formula; case; theory; quadrupole coupling eQVzz/h of ²⁷Al [MHz]; field-gradient asymmetry η; net spin on the atom (in its Voronoi cell) [electrons]; net s spin on the atom (in its PAW sphere) [electrons]; net p spin on the atom (in its PAW sphere) [electrons]; net d spin on the atom (in its PAW sphere) [electrons]
Al1 N1; scandium dopant on an aluminum site adjacent to an yttrium dopant on an aluminum site, charge -1, spin 1/2, about C1 symmetry, nucleus: Al with 4 N at 1.83 to 1.91 Å, 3.13 Å from the atom with the most spin; DFT-HSE06; 3.76; 0.66; 0.006; 0.002; 0.002; 0.001